a-HfO2 (6.7 OH/nm²), tetrakis(dimethylamido)hafnium adsorbed on a full inhibitor layer of phenylphosphonic acid (bound by PhPO3H2 + OH* → PC6H5O3* + H* + H2O; 3.3 per nm²), 1.19 nm² of surface per supercell
functional: transition-state theory on rev-vdW-DF2//r2SCAN+rVV10
remark: not checked against measurements; one patch of a glass that a learned potential made; with estimated vibrations
Arrhenius activation energy of molecular desorption at 250 °C: 0.72 eV
base-10 logarithm of the rate constant for desorption of the intact molecule in s⁻¹ at 150 °C: 10.5
base-10 logarithm of the rate constant for desorption of the intact molecule in s⁻¹ at 250 °C: 12.2

bare W(110) surface, reaction [C4H9S]* + MoCl5 → Cl* + [C4H9S]MoCl4 at a full inhibitor layer of butanethiol (bound by BuSH → C4H9S* + ½ H2; 6.1 per nm²), less one molecule per cell,, 1.48 nm² periodic slab, gas held at 10 Pa
functional: transition-state theory on optB88-vdW//r2SCAN+rVV10
remark: not checked against measurements; from a constrained structure, not a true saddle; the adsorbed precursor is ionized, so this holds only at about one per cell; the reference layer relaxed to a lower form; the top may be a constrained point on the way into the layer; with estimated vibrations
common logarithm of the forward reaction rate coefficient (per second, from the adsorbed state) at 400 °C: 3.4

a-SiO2 (4.1 OH/nm²), Co(CO)3(NO) adsorbed on a full inhibitor layer of (dimethylamino)trimethylsilane (bound by SiMe3(NMe2) + H* → SiC3H9* + C2H7N; 2.8 per nm²), less one molecule per cell,, 1.45 nm² periodic slab, gas held at 10 Pa
functional: transition-state theory on rev-vdW-DF2//r2SCAN+rVV10
remark: not checked against measurements; one patch of a glass that a learned potential made; the slab has a lower form; with estimated vibrations
log10 of the equilibrium fractional coverage by the intact molecule at 250 °C, ignoring reactions: -9.3

clean TiN(100) surface, reaction MoO2Cl2 → MoO2Cl* + Cl* at a full inhibitor layer of p-toluidine (bound by toluidine → C7H8N* + ½ H2; 5.6 per nm²), 1.78 nm² periodic slab, gas held at 10 Pa
functional: transition-state theory on r2SCAN+rVV10
remark: not checked against measurements; from a constrained structure, not a true saddle; the final products' energy is unknown; the inhibitors move aside, over an unknown barrier; with estimated vibrations
log10(r_net / s⁻¹) per site at 250 °C, competing reactions neglected: -36.3
log10(r_net / s⁻¹) per site at 400 °C, competing reactions neglected: -28.7
log10(r_net / s⁻¹) per site at 550 °C, competing reactions neglected: -23.8

bare Mo(110) surface, triisobutylaluminium adsorbed on a full inhibitor layer of butanethiol (bound by BuSH → C4H9S* + ½ H2; 5.9 per nm²), 1.54 nm² periodic slab, gas held at 10 Pa
functional: transition-state theory on rev-vdW-DF2//r2SCAN+rVV10
remark: not checked against measurements; with estimated vibrations
log10 of the equilibrium fractional coverage by the intact molecule at 250 °C, ignoring reactions: -10.3

amorphous Si2N2O surface model with NH2, OH and NH groups at respective areal densities of 1.7, 3.4 and 3.4 nm⁻², reaction O-[C3H9Si]* + Hf(NMe2)4 → O-Hf(NMe2)3* + [C3H9Si]NMe2 (Hf(NMe2)4 = tetrakis(dimethylamido)hafnium) at a full inhibitor layer of (dimethylamino)trimethylsilane (bound by SiMe3(NMe2) + H* → SiC3H9* + C2H7N; 2.5 per nm²), less one molecule per cell,, 1.18 nm² of surface per supercell
functional: optB88-vdW//r2SCAN+rVV10
remark: not checked against measurements; from a constrained structure, not a true saddle; its edge-sharing tetrahedra may be unusually reactive; one patch of a glass that a learned potential made; the slab has a lower form
apparent activation energy relative to the separated reactants: 1.46 eV
activation barrier from the adsorbed state: 2.59 eV

bare Cu(111) surface, reaction Ru(tmm)(CO)3 → C7H5O3Ru* + H* (by C-H scission; Ru(tmm)(CO)3 = tricarbonyl(trimethylenemethane)ruthenium), 0.88 nm² of surface per supercell
functional: rev-vdW-DF2//r2SCAN+rVV10
remark: r2SCAN+rVV10 missed its lab check on barriers; a lower, reacted state exists
activation barrier from the adsorbed state: 0.76 eV

bare Ru(0001) surface, reaction HfCl4 → HfCl3* + Cl* at a full inhibitor layer of (dimethylamino)dimethyl(octyl)silane (bound by SiMe2(nOct)(NMe2) → SiC12H28N* + ½ H2; 1.9 per nm²), less one molecule per cell,, 1.57 nm² of surface per supercell
functional: r2SCAN+rVV10
remark: the inhibitors move aside, over an unknown barrier; the reference layer relaxed to a lower form
length of the reacting Hf–Cl bond in the transition-state structure: 3.20 Å
length of the reacting Hf–Ru bond in the transition-state structure: 2.97 Å
length of the reacting Cl–Ru bond in the transition-state structure: 2.80 Å

Cu2O(100) with 5.6 bridging OH per nm² (a model of copper's native oxide), carrying the product of O-H* + Mo(MeCp)(CO)2(NO) → O-Mo(CO)2(NO)* + MeCpH, reaction Mo(CO)2(NO)* + H2 → MoH(CO)2(NO)* + H* (with that H on an atom that held the fragment), 1.43 nm² cell
functional: HSE06-D3(BJ)//r2SCAN+rVV10
remark: not checked against measurements
activation barrier from the adsorbed state: 0.93 eV
apparent activation energy relative to the separated reactants: 0.75 eV
reaction energy from the separated reactants to the adsorbed products: -0.32 eV

bare Pt(111), MoCl5 adsorbed on a full inhibitor layer of butylphosphonic acid (bound by BuPO3H2 → PC4H10O3* + ½ H2; 4.8 per nm²), 1.67 nm² cell
functional: rev-vdW-DF2//r2SCAN+rVV10
remark: not checked against measurements
adsorption energy for molecular (undissociated) adsorption, negative if favorable: -0.80 eV

bare cubic TaN(100), distorted, reaction C4H12NSi* → CH3* + C3H9NSi* at a full inhibitor layer of bis(dimethylamino)dimethylsilane (bound by SiMe2(NMe2)2 → SiC4H12N* + C2H6N*; 1.3 per nm²), 1.54 nm² cell
functional: transition-state theory on optB88-vdW//r2SCAN+rVV10
remark: r2SCAN+rVV10 missed its lab check on layers' densities and losses; a structure isn't fully relaxed; its electronic state is in doubt; the ideal slab's distortion is peculiar to this cell; the products may lie far above their lowest places; with estimated vibrations
common logarithm of the rate coefficient for the reverse process (per second) at 250 °C: 2.8

OH- and NH-terminated β-Si3N4(0001) (6.0 OH/nm², 6.0 NH/nm²), reaction Ru(C6H6)(chd) → Ru(C6H6)* + chd (Ru(C6H6)(chd) = (benzene)(1,3-cyclohexadiene)ruthenium), 1.50 nm² of surface per supercell
functional: r2SCAN+rVV10
remark: this method missed its lab check on barriers; a higher saddle may lie on the way; a lower path may exist; a structure isn't fully relaxed; the saddle covers only part of the step; the saddle may be that of another motion; the slab has a lower form
activation barrier from the adsorbed state: 3.72 eV
apparent activation energy relative to the separated reactants: 2.95 eV

a-Al2O3 (7.2 OH/nm²), H2 adsorbed on a full inhibitor layer of (dimethylamino)dimethyl(octyl)silane (bound by SiMe2(nOct)(NMe2) + H* → SiC10H23* + C2H7N; 2.7 per nm²), 1.11 nm² of surface per supercell
functional: rev-vdW-DF2//r2SCAN+rVV10
remark: r2SCAN+rVV10 missed its lab check on layers' densities and losses; includes a surface proton's move; one patch of a glass that a learned potential made; the slab has a lower form
adsorption energy for molecular (undissociated) adsorption, negative if favorable: -0.12 eV

disordered RuO2 layer on Ru(0001), with 3.8 OH per nm² (a model of ruthenium's native oxide), reaction Zr(NMe2)4 → C8H23N4Zr* + H* (by C-H scission; Zr(NMe2)4 = tetrakis(dimethylamido)zirconium), 1.57 nm² cell
functional: r2SCAN+rVV10
remark: not checked against measurements; one patch of a glass that a learned potential made
reaction energy from the separated reactants to the adsorbed products: -4.05 eV

bare NiAl(110), full inhibitor layer of butanethiol (bound by BuSH → C4H9S* + ½ H2), 0.92 nm² cell, 6.5 molecules per nm²
functional: RPBE//r2SCAN+rVV10
remark: r2SCAN+rVV10 missed its lab check on layers' densities and losses
mean per-molecule reaction energy (ΔE): 0.35 eV

amorphous WO3 with 4.1 OH per nm² (a model of tungsten's native oxide), reaction O-H* + HfCl4 → O-HfCl3* + HCl at a full inhibitor layer of trimethoxy(propyl)silane (bound by Si(nPr)(OMe)3 + H* → SiC5H13O2* + CH4O; 2.0 per nm²), 1.46 nm² cell, gas at 10 Pa
functional: transition-state theory on optB88-vdW//r2SCAN+rVV10
remark: not checked against measurements; a higher saddle may lie on the way; an unconfirmed saddle; one patch of a glass that a learned potential made; with estimated vibrations
Arrhenius parameter Ea for the rate constant from the adsorbed state at 250 °C: 1.32 eV
common logarithm of the forward reaction rate coefficient (per second, from the adsorbed state) at 250 °C: 0.4
common logarithm of the rate coefficient for the reverse process (per second) at 250 °C: 4.5
log10 of the reaction probability at 250 °C: -8.3

bare Co(0001), reaction HfCpCl3 → Hf(C5H5)Cl2* + Cl* (HfCpCl3 = trichloro(cyclopentadienyl)hafnium), 0.84 nm² cell
functional: r2SCAN+rVV10
Bader atomic charge of the Hf atom taking part in the reaction, at the transition state: 2.01 e
Bader atomic charge of the Cl atom taking part in the reaction, at the transition state: -0.62 e

amorphous MoO3 with 4.1 OH per nm² (a model of molybdenum's native oxide), carrying the product of O-H* + Ru(EtCp)(NC4H4) → O-Ru(EtCp)* + pyrrole, reaction Ru(EtCp)* + H2 → RuH* + EtCpH, 1.46 nm² cell
functional: rev-vdW-DF2//r2SCAN+rVV10
remark: not checked against measurements; its electronic state is in doubt; one patch of a glass that a learned potential made; the precursor's own reaction is doubtful
E(separated products) − E(separated reactants): 2.54 eV

hydroxylated hexagonal La2O3(0001) slab with a surface OH concentration of 10.0 nm⁻², reaction O-H* + HfCp(NMe2)3 → O-Hf(NMe2)3* + CpH (HfCp(NMe2)3 = (cyclopentadienyl)tris(dimethylamido)hafnium), 1.20 nm² of surface per supercell
functional: r2SCAN+rVV10
remark: this method missed its lab check on barriers; a lower path may exist; includes a rearrangement of the surface; other bonds change too; the slab has a lower form; the surface has many forms, and lower ones may exist
activation barrier from the adsorbed state: 0.72 eV

dimerized (100) face of Si0.5Ge0.5 (2×1 reconstruction, every dimer atom singly H-terminated), reaction Si-H* + Ru(EtCp)2 → Si-Ru(EtCp)* + EtCpH (Ru(EtCp)2 = bis(ethylcyclopentadienyl)ruthenium), 1.22 nm² periodic slab, gas held at 10 Pa
functional: transition-state theory on optB88-vdW//r2SCAN+rVV10
remark: r2SCAN+rVV10 missed its lab check on sticking probabilities; a lower path may exist; one random arrangement of the alloy; with estimated vibrations
log10(r_net / s⁻¹) per site at 150 °C, competing reactions neglected: -18.3
log10(r_net / s⁻¹) per site at 250 °C, competing reactions neglected: -13.9
log10(r_net / s⁻¹) per site at 350 °C, competing reactions neglected: -10.9
log10(r_net / s⁻¹) per site at 450 °C, competing reactions neglected: -8.7

hydroxylated rutile SnO2(110) (4.7 terminal and 4.7 bridging OH per nm²), reaction Mo(CO)6 → Mo(CO)5* + CO, 1.29 nm² of surface per supercell
functional: optB88-vdW//r2SCAN+rVV10
remark: not checked against measurements; sensitive to the slab's thickness
reaction energy from the separated reactants to the adsorbed products: 0.38 eV
E(separated products) − E(separated reactants): 0.34 eV